Task: estimate the r2SCAN+rVV10 result for Zn(OH)Br (space group No. 33) (remark: without LO-TO splitting).
Answer: highest optical phonon frequency at Γ 3749 cm⁻¹

Q: What does DFT-r2SCAN give for LiBe₂AlC₂ (space group No. 160)?
A: The crystal density is 2.54 g/cm3, the formation energy with respect to competing phases is 141 meV per atom and the crystal binding energy relative to isolated atoms is 4.79 eV per atom.